DFT results

formula, space group, system, theory, remark, result
Sr2Pt2Cd, Immm, "(011) surface, ending in half a plane of Cd over Pt", r2SCAN meta-GGA, -, electron work function 3.26 eV
O7 Sr1 V3, No. 62, -, r2SCAN+U, -, net magnetization 0.00 μB/atom
YV0.75Co0.25O3, Pnma, random alloy, r2SCAN+U, -, average V–O bond length 1.99 angstrom; average Co–O bond length 2.08 angstrom
(101)-oriented tetragonal Zr2Cu surface, -, "terminated by a half layer of Cu, with Zr beneath", r2SCAN meta-GGA, -, Δz of surface Cu (positive away from the slab center) -0.20 angstrom
baddeleyite (zirconium dioxide), -, calcium-vacancy pair (Ca(Zr)–V(O)), HSE06 hybrid DFT, -, pairing energy (> 0 is attractive) for (Ca(Zr)–V(O))× from Ca(Zr)′′ + V(O)•• 1.45 eV; pairing energy (> 0 is attractive) for (Ca(Zr)–V(O))′ from Ca(Zr)′′ + V(O)• 0.88 eV; pairing energy (> 0 is attractive) for (Ca(Zr)–V(O))′′ from Ca(Zr)′′ + V(O)× 0.06 eV
(10-11)-oriented CaCu5-type LaCu5 surface, -, "terminated by a half layer of Cu, with Cu and LaCu2 beneath", r2SCAN meta-GGA, -, surface energy per unit area 1.37 J/m²
CuGeF6, P-1, "(111) surface, ending in F over 2 F, from the bulk band edges", r2SCAN meta-GGA, -, CBM depth below vacuum 6.90 eV
Rb5GeP3, Pnma, "(101) surface, ending in RbP over 2 Rb", r2SCAN+rVV10, -, Δz of surface P (positive away from the slab center) -0.23 angstrom; Δz of surface Rb (positive away from the slab center) 0.57 angstrom
BeSe0.369Te0.631, No. 216, randomly substituted solid solution, r2SCAN meta-GGA, -, ΔH_mix 31.8 meV per atom; mixing enthalpy interaction parameter 0.273 eV per shared site; calculated density 4.79 g/cm3; volume in excess of the Vegard's law prediction 0.1 %
SrMg2N2, P-3m1, "La on Sr's site, in the growth that favours it most", r2SCAN with HSE06 band edges, further charges may be stable, formation energy ΔE_f with the Fermi level at the center of the bandgap 0.08 eV
B1 Cu2 Ga1 S4, No. 82, antisite sulfur on the gallium sublattice, r2SCAN with HSE06 band edges, further charges may be stable, "E_ZPL (hole capture, initial charge -2) 1.73 eV; reorganisation energy λ for hole capture by a centre of charge -2 0.25 eV; ⟨ħω⟩ (h⁺ capture, initial q = -2) 23 meV; classical NMP hole-capture barrier (initial charge state -2) 2.23 eV; peak photon energy emitted if hole capture by the -2 charge state is radiative 1.48 eV; PL band width W(300 K) for hole capture by the -2 state 0.27 eV"
Ba4 F17 La3, No. 1, "lanthanum self-interstitial, growth conditions giving the lowest defect formation energy", r2SCAN with HSE06 band edges, -, ΔE_f(q = +3) with the Fermi energy at the VBM -14.17 eV; ΔE_f(q = +2) with the Fermi energy at the VBM -8.16 eV
(100)-oriented strontium iron niobate surface, No. 225, "FeNbO4-terminated, with Sr2O2 beneath, from the bulk band edges", HSE06 hybrid DFT, -, CBM depth below vacuum 3.37 eV
cubic dysprosia, -, "zinc interstitial defect, growth conditions giving the lowest defect formation energy", r2SCAN with HSE06 band edges, -, ΔE_f(q = +2) with the Fermi energy at the VBM -3.69 eV; ΔE_f(q = +1) with the Fermi energy at the VBM 0.81 eV; ΔE_f(q = 0) with the Fermi energy at the VBM 4.71 eV; ΔE_f(q = -1) with the Fermi energy at the VBM 9.56 eV; ΔE_f(q = -2) with the Fermi energy at the VBM 14.82 eV
(101)-oriented Sb1 Sc4 Te4 surface, No. 12, "Sb1 Sc4 Te4-terminated, with Sb1 Sc4 Te4 beneath", r2SCAN+rVV10, -, surface energy per unit area 0.57 J/m²
B3 Ho1 Li6 O9, No. 14, "oxygen vacancy, 4e Wyckoff site, (x, y, z) = (0.41, 0.55, 0.32)", HSE06 hybrid DFT, 4f levels left out, (+1/+2) charge transition level above the VBM 3.15 eV; (+1/+2) charge transition level below the CBM 3.44 eV; (0/+1) charge transition level above the VBM 3.35 eV; (0/+1) charge transition level below the CBM 3.24 eV; (−1/0) charge transition level above the VBM 6.19 eV; (−1/0) charge transition level below the CBM 0.40 eV
geikielite (magnesium titanate), -, oxygen self-interstitial, HSE06 hybrid DFT, -, (−2/0) charge transition level above the VBM 3.58 eV; (−2/0) charge transition level below the CBM 1.73 eV
(100)-oriented elpasolite Rb2KFeF6 surface, -, "F-terminated, with 2 Rb beneath, from the bulk band edges", r2SCAN+U, -, IP 6.67 eV
(001)-oriented Ba1 F4 Pd1 surface, No. 140, "terminated by a half layer of Pd, with 2 F beneath, from the bulk band edges", HSE06 hybrid DFT, -, CBM depth below vacuum 4.55 eV
MgZr2N, R-3m, "(10-11) surface, ending in Zr over N", r2SCAN meta-GGA, -, electron work function 3.27 eV
(100)-oriented B2 Rh5 Sc2 Ti1 surface, No. 127, "Sc-terminated, with Rh beneath and, on the other side, B-terminated, with Rh beneath", r2SCAN meta-GGA, -, mean surface energy γ 2.43 J/m²; mean surface stress (f_xx + f_yy)/2 (tension positive) 2.2 N/m
orthorhombic Ca2Si, Pnma, B on Si's site, r2SCAN with HSE06 band edges, -, "E_ZPL (hole capture, initial charge -1) 0.41 eV; reorganisation energy λ for hole capture by a centre of charge -1 0.17 eV; ⟨ħω⟩ (h⁺ capture, initial q = -1) 24 meV; lower-bound Huang-Rhys factor for capture of a hole by the defect with charge -1 7.0; classical NMP hole-capture barrier (initial charge state -1) 0.09 eV; peak photon energy emitted if hole capture by the -1 charge state is radiative 0.25 eV"
CaFeO2, P-421m, "(001) surface, ending in Ca over 2 O", r2SCAN+U, -, calculated band gap energy at the crystal face 1.60 eV
Ag2 Cd1 Si1 Te4, No. 121, "neutral tellurium vacancy, Te-rich", r2SCAN+rVV10, -, formation energy before geometry optimization 3.07 eV; total magnetic moment change ΔM 0.0 μ_B